First-principles data

Within PBEsol on r2SCAN geometries, the recoil ejection of SiF from the surface of rearranged form of amorphous Si3N4 with F and NH (kick along the outward normal to the group SiF as a whole, which has 3 Si-N bonds to the surface and whose Si lies 1.49 Å below the highest atom, 1.16 nm² cell at 0 K) (remark: not checked against measurements; a learned potential made the glass) is found to have an energy to remove a neutral SiF fragment to infinity without any relaxation of 12.46 eV. The recoil ejection of H from the surface of Si(110), with one H on each top Si atom (kick along the outward normal to the H atom, which has 1 H-Si bond to the surface and is outermost, 1.25 nm² cell at 0 K) was studied in PBEsol on r2SCAN geometries (remark: the same calculation in r2SCAN missed its lab check on differences between elements' cohesive energies), where its single-point removal energy of neutral H with no geometry optimization equals 3.49 eV. The recoil ejection of GeH2 from the surface of H-passivated Si0.5Ge0.5(100)-2×1 (one H on every dimer atom) after an uptake of 2.4 HF/nm² (kick along the outward normal to the group GeH2 as a whole, which has 1 Ge-Si and 1 Ge-Ge bonds to the surface and whose Ge lies 2.98 Å below the highest atom, 1.22 nm² cell at 0 K) was studied in PBEsol on r2SCAN geometries (remark: not checked against measurements), where its energy to remove a neutral GeH2 fragment to infinity without any relaxation equals 4.40 eV. Within PBEsol on r2SCAN geometries, the recoil ejection of HfF from the surface of initially bare monoclinic HfO2(-111), then modified (O replaced by 2 F: 0.8 per nm²) (kick along the outward normal to the group HfF as a whole with ligands that it shared with its neighbours, which has 5 Hf-O, 1 Hf-F and 1 F-Hf bonds to the surface and whose Hf lies 1.23 Å below the highest atom, 1.31 nm² cell at 0 K) (remark: not checked against measurements) is found to have an energy to remove a neutral HfF fragment to infinity without any relaxation of 21.65 eV. The recoil ejection of NH2 from the surface of rearranged form of α-cristobalite SiO2(101) with NH2 (1.63 nm² cell, 0 K, initial velocity along the outward normal given to the whole NH2 unit, which is anchored by 1 N-Si bond and whose N sits 0.89 Å below the top atom) was studied in r2SCAN+rVV10 on r2SCAN geometries (remark: not checked against measurements), where its energy to remove a neutral NH2 fragment to infinity without any relaxation equals 5.29 eV. The recoil ejection of O from the surface of bare amorphous InGaZnO4 (kick along the outward normal to the O atom, which has 1 O-In and 1 O-Ga bonds to the surface and is outermost, 1.16 nm² cell at 0 K) was studied in PBEsol on r2SCAN geometries (remark: not checked against measurements; a learned potential made the glass), where its single-point removal energy of neutral O with no geometry optimization equals 5.91 eV.